| Formula | System | Theory | Remark | ¹⁷O C_Q [MHz] | EFG asymmetry parameter η |
|---|---|---|---|---|---|
| InGaZnO₄ (amorphous, quench rate = 3 K/ps) | O atom (bonded to 1 Ga and 2 Zn; to 2 In and 2 Zn without the defect; 1.72 Å from the defect) at an O vacancy (charge +2; the missing O was bonded to 2 Ga and 1 Zn; nearest metals Ga at 1.9 Å, Zn at 1.9 Å, Ga at 2.0 Å, Zn at 3.2 Å and Zn at 3.3 Å) | r2SCAN | such values missed their lab check; a learned potential made the glass | 4.96 | 0.17 |